Calculated properties

Crystal & Symmetry & Case & Functional & Remark & Result \\
\hline
Ba₂CuSr₂ & P4/mmm, No. 123 & gold-for-copper substitution, dopant: Au, 25% & PBEsol & - & DOS within ~0.4 eV of E_F 1.091 states/eV per atom \\
AgBiIn & Immm, No. 71 & (001)-oriented surface, 5.9 Å thick & HSE06 & doubtful: it includes the strain energy of another functional's geometry & surface energy per unit area 0.62 J/m² \\
SnTe3 & P4/nmm & (100) surface, 6.6 Å film & PBEsol+D3 & doubtful: it includes the strain energy of another functional's geometry & surface energy per unit area 0.57 J/m² \\
Hf4Zr4Ir4CoNi3 & P-43m & - & PBEsol & - & mean atomic volume 16.5 Å³/atom \\